Calculated properties

## sulfur vacancy with an added hydrogen atom near the interface of amorphous HfO2 deposited on monolayer MoS2, interface 1, 1.5 Å deep in the monolayer MoS2
HSE06+D3(BJ) results
remark: one site in one model; the passivant doesn't stay bonded at the defect; a broken-symmetry spin state; its depth differs with its charge; not checked against measurements
binding energy (positive if bound) relative to a free H atom (charge 0 before and after): 3.66 eV

## Nb diffusion along the Σ7 (21-30)[0001] symmetric tilt grain boundary in hcp Ru
DFT-r2SCAN results
remark: this method missed its lab check; may depend on the cell's width
activation energy including any defect formation (along [0001]): 3.34 eV
activation energy in the easiest direction minus the bulk's: -1.71 eV
activation energy in the easiest direction minus the bulk's, plus the segregation energy: -2.86 eV

## short-circuited Pt(111)/wurtzite Al0.67Sc0.33N(0001)/Pt(111) capacitor, 8 cation planes thick, ordered alloy with zigzag chains of the rarer cation, fcc Pt strained to fit the film, abrupt single-domain model, polarized from bottom to top, with one added N atom in the top electrode, one per 55 Å², neutral cell, planes counted from the interface that the polarization points away from
r2SCAN+rVV10 results
remark: not checked against measurements
defect-induced band shift relative to the Fermi level in cation plane 7: -0.21 eV
defect-induced band shift relative to the Fermi level in cation plane 8: -0.15 eV

## ZrO2(001) (monoclinic, hydroxylated, bridging OH at 7.5 nm⁻²), C atom (in C6H17HfN2O; bonded to 3 H and C; one of 2 alike) of the adsorbed product of the step O-Hf(NEtMe)3* + H2O → O-Hf(NEtMe)2(OH)* + HNEtMe (earlier: Hf(NEtMe)4 binds at O-H and loses NEtMe as HNEtMe), 0.93 nm⁻² coverage
PBEsol ΔSCF on r2SCAN+rVV10 geometries results
remark: not checked against measurements; the product may have lower forms
core-level C 1s binding-energy shift (relative to C bonded to 3 H and C in gaseous Hf(NEtMe)4): -0.66 eV

## a 5-atom Al cluster on bare C54-TiSi2(001), lowest heaped or upright form
r2SCAN+rVV10 results
remark: the thin slab distorts; the surface is metastable, as it has a lower form
shortest Al-Al distance within the cluster: 2.54 Å
shortest distance to a surface Si atom: 2.40 Å
net Hirshfeld spin moment on the cluster: 0.0 μB
adhesion energy against the free cluster frozen in this shape (positive if bound): 9.55 eV

## amorphous Hf2Si2O5N2 network, reaction Hf-O + NH3 → Hf-NH2 + H-O of one molecule with one Hf-O bond, one bond selected for low ETS, r = 2.02 Å, CN(attacked Hf) = 6 O, CN(leaving O) = 2 Hf, θ(Hf–O–Hf) = 104°
transition-state theory on r2SCAN+rVV10 results
remark: not checked against measurements; a learned potential made the glass; other bonds change too; the search is unsure in glasses with a metal; rough, as the saddle's unstable mode wasn't resolved; includes a lasting rearrangement of the glass; no tunnelling or back reaction
log10 of the rate per bond in s⁻¹ (in equilibrium with the gas at 1 bar, 400 °C): 5.6
log10 of the rate per bond in s⁻¹ (in equilibrium with the gas at 1 bar, 900 °C): 5.2

## amorphous In-Ga-Zn-O (In:Ga:Zn = 5:1:6), Zn atom (bonded to 5 O at 1.94 to 2.33 Å), pristine, quenched model 5
HSE06 on r2SCAN geometries results
remark: such values missed their lab check; a learned potential made the glass
quadrupole coupling C_Q of ⁶⁷Zn: -23.7 MHz

## tungsten disulfide (WS2), W knock-on, 2H polytype (6 S neighbours), 150-atom box at 0 K on the r2SCAN+rVV10 lattice, knock-on velocity parallel to [-0.32 1 -0.68 -0.47], 16° from head-on at a bonded neighbour, clearing the S atom 2.3 Å ahead by 0.7 Å, single 18.8 eV knock-on run
r2SCAN molecular dynamics results
kinetic energy of the struck atom (at 10.43 fs): 15.73 eV
kinetic energy of the struck atom (at 13.2 fs): 14.00 eV
kinetic energy of the struck atom (at 19.3 fs): 10.02 eV
kinetic energy of the struck atom (at 28.46 fs): 6.52 eV
kinetic energy of the struck atom (at 42.08 fs): 5.16 eV
kinetic energy of the struck atom (at 62.05 fs): 5.20 eV

## reaction Mo(C6H6)2* + O* → Mo(cyclo[CCHCHCHCHCH])(C6H6)* + OH* on Mo(321) precovered with 10.8 O per nm², in-plane cell area 1.67 nm²
optB88-vdW//rev-vdW-DF2 results
remark: the same calculation in rev-vdW-DF2 missed its lab check on clean surfaces' barriers; the barrier may be too high, as the path starts above the reactants' lowest state; it binds differently on the clean surface; the clean surface's cell may differ in width
energy of the transition state less that on the clean surface, both relative to the gas: 4.81 eV

## HfO2 (Pca21), Al on Hf's site next to Al on Hf's site, charge -1, spin 1/2, about C1 symmetry, nucleus: Al with 6 O at 1.86 to 2.03 Å, part of the defect, 1.86 Å from the atom with the most spin
PBEsol on HSE06 geometries results
remark: this charge is never the stable one; the electron may be partly the host's own
quadrupole coupling eQVzz/h of ²⁷Al: -6.68 MHz
net spin on the atom (in its Voronoi cell): -0.007 electrons

## quartz (silica) (P3221), Ge-for-Si substitution next to K in an interstitial position (Ge(Si)–K(i)), charge 0, spin 1/2, about C1 symmetry, nucleus: O with 2 Si at 1.60 to 1.63 Å, 4.32 Å from the atom with the most spin
r2SCAN on HSE06 geometries results
remark: this charge is never the stable one
quadrupole coupling eQVzz/h of ¹⁷O: -4.72 MHz
net spin on the atom (in its Voronoi cell): 0.011 electrons

## a free-standing (100) film of 6 cation layers cut from rutile (P42/mnm) SnO2, 2×1 cell, with 2 × (O replaced by 2 F) on each face per 30 Å² cell
r2SCAN+rVV10 results
remark: not checked against measurements
mean bond length of F bound to 1 cation (at the surface): 1.89 Å
mean Bader charge of F bound to 1 cation (at the surface): -0.68 e
mean bond length of F bound to 2 cations (at the surface): 2.07 Å
mean Bader charge of F bound to 2 cations (at the surface): -0.72 e
mean bond length of O bound to 3 cations (at the surface): 2.05 Å
mean Bader charge of O bound to 3 cations (at the surface): -1.30 e

## wurtzite gallium nitride, Ir in an interstitial position (Ir(i)), charge -1, atom: Ir with 3 N at 2.10 to 2.49 Å and 5 Ga at 2.19 to 2.54 Å, part of the defect
r2SCAN ΔSCF results
remark: such values missed their lab check, which had only other elements; the frozen core may make Ir's shifts too large
core-level Ir 4f binding-energy shift (relative to interstitial Ir at charge +1): -2.88 eV
initial-state part of the Ir 4f shift (relative to interstitial Ir at charge +1): -2.90 eV
final-state (screening) part of the Ir 4f shift (relative to interstitial Ir at charge +1): 0.02 eV

## Cu on the Co site at the Σ9 (221)[1-10] symmetric tilt GB in CaF₂-type CoSi2, 0.79 solute atoms/nm²
RPBE results
remark: not checked against measurements
segregation energy from the same sort of site in bulk CoSi2 (negative if bound) (most stable site): -0.07 eV

## layered hexagonal AlN co-doped with 16.7 cat% Ca and 16.7 cat% Hf, held flat, -1% biaxial strain relative to the wurtzite phase's (0001) plane, one Al32Ca8Hf8N48 SQS cell
DFT (LDA) results
remark: not checked against measurements
lattice constant a: 3.244 Å
lattice constant c: 4.597 Å

## sphalerite-structure ZnS:Mg (8.33 at.% of cations), no applied stress, one SQS realization with cell contents Zn44Mg4S48
DFT-r2SCAN results
remark: not checked against measurements
energy relative to the wurtzite phase: -3.8 meV per formula unit

## Ge(110) covered by 1 ML F (one per top Ge atom), etch step H(g) → H (on its neighbour Ge), with the surface's Ge-Ge parted (the first reaction of H• near the Ge-Ge chain bond of (*Ge)(*GeF)2GeF), surface area of 1.36 nm² per cell
r2SCAN+rVV10 results
remark: not checked against measurements
reaction energy (from the separated reactants to the product): -1.37 eV

## Si–C acid hydrolysis by H3O⁺(aq) in SiC or SiCO modeled as a SiF3-CH2CH2SiH3 cluster, 3 added explicit waters, c(etchant) = 1 mol/L, along the associative path
ωB97M-V/SMD//B3LYP-D4 results
remark: this method missed its lab check; probably too high, as the hydronium must stay beside the bond
Gibbs energy barrier at 25 °C (largest rise from the reactants or any minimum reached first): 182.0 kJ/mol
log10 of the Eyring rate per bond in s⁻¹ (25 °C, 1 mol/L of etchant): -19.1
log10 of the second-order Eyring rate constant per bond in L mol⁻¹ s⁻¹ (25 °C, dilute limit): -19.1

## [Ce(H2O)8]^3+ + C4H5NO4^2- = [Ce(C4H5NO4)(H2O)6]^+ + 2 H2O (aqueous), ligand, in any protonation state: iminodiacetate
ωB97M-V/SMD//B3LYP-D4 with no outer waters results
remark: this method missed its lab check; the method's mean absolute error on like measurements is 9.3 log units; a structure keeps a stray imaginary mode
log10 of the binding constant at 25 °C: 17.0
standard Gibbs energy of reaction at 25 °C: -96.8 kJ/mol

## clean (111) surface of copper, C atom (bonded to 3 H and N; one of 2 alike) of intact adsorbed SiH3(NMe2), 1.14 nm⁻² coverage
RPBE ΔSCF on r2SCAN+rVV10 geometries results
remark: its lab check passed, but had no case like this
core-level C 1s binding energy (from the Fermi level, calibrated to one measured line): 285.69 eV

## the gas-phase ligand exchange Ir(Me-amd)(CO)2 + AlH3 → IrH(CO)2 + AlH2(Me-amd), Me-amd: N,N'-dimethylacetamidinate
ωB97M-V//ωB97X-D3(BJ) results
remark: not checked against measurements
reaction enthalpy at 298 K: -22.3 kJ/mol
Gibbs energy of reaction at 100 °C and 1 bar: -34.2 kJ/mol
Gibbs energy of reaction at 200 °C and 1 bar: -38.4 kJ/mol
Gibbs energy of reaction at 300 °C and 1 bar: -42.8 kJ/mol
Gibbs energy of reaction at 400 °C and 1 bar: -47.4 kJ/mol

## N(CH3)3 adsorbed on Al/Cu-terminated θ-CuAl2(101)
detailed balance with unit sticking on r2SCAN+rVV10//rev-vdW-DF2 results
remark: the same calculation in rev-vdW-DF2 missed its lab check on binding energies
log10 of the desorption rate constant in s⁻¹ (200 °C): 4.3
log10 of the desorption rate constant in s⁻¹ (300 °C): 6.3
log10 of the desorption rate constant in s⁻¹ (400 °C): 7.8

## cubic scandium trialuminide (Al3Sc) (Pm-3m), L1_2 structure, at 8 GPa hydrostatic pressure, uniaxial tension along [100], other stresses relaxed, stress and strain measured from the pressurized state
DFT-r2SCAN results
transverse strain (along [010], at 15% tensile strain): -2.5 %

## reaction Al(CH3)(Cp)* → Al(CH3)* + (Cp)* on Al-terminated D023-ZrAl3(110)
rev-vdW-DF2 results
remark: this method missed its lab check; no saddle, as the path falls straight to the products; the top lies below the separated reactants or products
energy of the proposed path's top above the adsorbed reactant: -0.07 eV